Computed values

## TaN in P-62m, #189, cobalt interstitial defect
PBEsol on r2SCAN geometries results
remark: not checked against measurements; may not be converged with the cell's size
dissolution energy of Co, referenced to bulk Co: 5.37 eV

## TiAl in P4/mmm, interstitial He, most stable site, He next to 1 Ti and 4 Al, He taken from He gas
DFT-r2SCAN results
remark: not checked against measurements; run without spin, though r2SCAN would give the crystal moments
E_sol (no ZPE): 3.55 eV
zero-point-corrected energy of solution ΔE_sol: 3.66 eV

## an extra Ca atom in amorphous Si2N2O, charge 0, mean over cells' lowest sites
DD-PBE0 on r2SCAN geometries results
remark: not checked against measurements; a learned potential made the glass; the guest binds to a flaw of the glass in some cells; the glass settled further in some cells
solution energy with a gas-phase Ca atom as reference: -3.99 eV

## AlSc in Pm-3m, #221, aluminum-site molybdenum
PBEsol on r2SCAN geometries results
remark: not checked against measurements
defect formation energy of dissolved Mo, chemical potentials fixed by bulk Mo and bulk Al: 0.21 eV

## Ir atom inserted into amorphous SrTiO3, charge -1, Fermi level at mid-gap, mean over cells' lowest sites
PBEsol on r2SCAN geometries results
remark: not checked against measurements; a learned potential made the glass
dissolution energy relative to bulk Ir: 3.64 eV
solution energy with a gas-phase Ir atom as reference: -4.74 eV

## Ta in Im-3m, #229, substitutional calcium dopant
DFT-r2SCAN results
remark: not checked against measurements; may not be converged with the cell's size
dissolution energy of Ca, referenced to bulk Ca: 3.27 eV

## amorphous TiSi2O6, one NO molecule, at one cell's lowest site, centred 2.58 Å from the nearest atom of the undisturbed glass, closest contact N to Ti 2.45 Å
r2SCAN+rVV10 results
remark: not checked against measurements; a learned potential made the glass; the search can miss sites where the gas takes an electron or reacts
insertion energy (from the gas phase, negative when bound): -0.50 eV
zero-point energy (ZPE) contribution to the energy of solution: 0.05 eV

## V2N in P-31m, #162, nitrogen-site osmium, the lowest of the inequivalent sites
optB86b-vdW on r2SCAN geometries results
remark: not checked against measurements
defect formation energy of dissolved Os, chemical potentials set by bulk Os and N2: 7.18 eV

## Ni2Si in Pnma, Sn on Si's site
PBEsol on r2SCAN geometries results
remark: not checked against measurements
defect formation energy of dissolved Sn, chemical potentials fixed by bulk Sn and bulk Si: 1.91 eV

## amorphous phase of WO3, one N2 molecule, at one cell's lowest site, centred 3.02 Å from the nearest atom of the undisturbed glass, closest contact N to W 2.62 Å
r2SCAN+rVV10 results
remark: not checked against measurements; a learned potential made the glass; its cells are open ones, with large voids
insertion energy (from the gas phase, negative when bound): -0.40 eV
zero-point energy (ZPE) contribution to the energy of solution: 0.04 eV

## Ta4N5 in I4/m, #87, zinc interstitial defect
optB86b-vdW on r2SCAN geometries results
remark: not checked against measurements
dissolution energy of Zn, referenced to bulk Zn: 2.18 eV

## single Ir interstitial in borosilicate glass containing four B per 15 Si atoms, charge +3, Fermi level at mid-gap, mean over cells' lowest sites
r2SCAN+rVV10 on r2SCAN geometries results
remark: not checked against measurements; the glass is a bond-switching model
dissolution energy relative to bulk Ir: 11.88 eV
solution energy with a gas-phase Ir atom as reference: 4.30 eV

## MoSi2 in I4/mmm, #139, molybdenum-site osmium
DFT-r2SCAN results
remark: not checked against measurements; may not be converged with the cell's size
defect formation energy of dissolved Os, chemical potentials fixed by bulk Os and bulk Mo: 0.83 eV

## Co atom inserted into amorphous Al2SiO5, charge 0, mean over cells' lowest sites
HSE06 on r2SCAN geometries results
remark: not checked against measurements; a learned potential made the glass
solution energy with a gas-phase Co atom as reference: -0.98 eV

## Nb4N3 in I4/mmm, #139, osmium interstitial defect
RPBE on r2SCAN geometries results
remark: not checked against measurements
dissolution energy of Os, referenced to bulk Os: 6.07 eV

## Re atom inserted into amorphous Ti35Al15N50, relaxed from the largest voids, mean over sites
PBEsol on r2SCAN geometries results
remark: not checked against measurements; a learned potential made the glass
dissolution energy relative to bulk Re: 1.72 eV

## TiSi2 in Cmcm, #63, silicon-site palladium, the lowest of the inequivalent sites, rich limits set by the pure elements or spontaneous vacancies, ignoring other compounds
optB86b-vdW on r2SCAN geometries results
remark: not checked against measurements
Pd impurity formation energy in the Ti-rich limit, referenced to bulk Pd: -1.47 eV
Pd impurity formation energy in the Si-rich limit, referenced to bulk Pd: -0.62 eV

## CoSi2 in Fm-3m, #225, cobalt-site indium
optB86b-vdW on r2SCAN geometries results
remark: not checked against measurements
defect formation energy of dissolved In, chemical potentials fixed by bulk In and bulk Co: 4.12 eV

## amorphous phase of GeS2, one CO molecule, at one cell's lowest site, centred 3.3 Å from the nearest atom of the undisturbed glass, closest contact C to S 3.17 Å
rev-vdW-DF2 on r2SCAN+rVV10 geometries results
remark: not checked against measurements; a learned potential made the glass
insertion energy (from the gas phase, negative when bound): -0.25 eV

## TaSi2 in P6_222, #180, tantalum-site yttrium
PBEsol on r2SCAN geometries results
remark: not checked against measurements
defect formation energy of dissolved Y, chemical potentials fixed by bulk Y and bulk Ta: 1.36 eV

## Mo2C in Pbcn, #60, molybdenum-site antimony, rich limits set by the pure elements or spontaneous vacancies, ignoring other compounds
optB86b-vdW on r2SCAN geometries results
remark: not checked against measurements
Sb impurity formation energy in the Mo-rich limit, referenced to bulk Sb: 4.00 eV
Sb impurity formation energy in the C-rich limit, referenced to bulk Sb: 3.72 eV

## Ni atom inserted into amorphous ZrSiO4, charge +3, Fermi level at mid-gap, mean over cells' lowest sites
r2SCAN+rVV10 on r2SCAN geometries results
remark: not checked against measurements; a learned potential made the glass; charge or spin leaves the guest in some cells; an electronic state is unsure
dissolution energy relative to bulk Ni: 2.42 eV
solution energy with a gas-phase Ni atom as reference: -2.43 eV

## Ni2Al3 in P-3m1, S trapped at a vacancy of Al, the lowest of the inequivalent Al sites, S next to 5 Ni and 6 Al, including the vacancy's formation, S taken from S2 gas, removed Al referred to the pure element
RPBE on rescaled r2SCAN geometries results
remark: not checked against measurements
E_sol (no ZPE): 1.15 eV
zero-point-corrected dissolution energy (zero-point term from r²SCAN): 1.16 eV

## Mo atom inserted into amorphous Ge2As3Se5, charge +1, Fermi level at mid-gap, mean over cells' lowest sites
DFT-r2SCAN results
remark: not checked against measurements; a learned potential made the glass; the guest binds to a flaw of the glass in some cells
dissolution energy relative to bulk Mo: 0.70 eV
solution energy with a gas-phase Mo atom as reference: -4.91 eV